## 5-atom aluminum nucleus on the clean TaC(100) surface, most stable three-dimensional or standing geometry
r2SCAN+rVV10 results
smallest Al-Al separation within the cluster: 2.64 Å
d_min(C_surf): 2.02 Å
overall charge state of the cluster from Bader charge analysis: 2.51 e
Hirshfeld net spin population N↑ − N↓ of the cluster: 0.0 μB
E_adh (vs. isolated cluster at its as-adsorbed geometry, positive if bound): 9.63 eV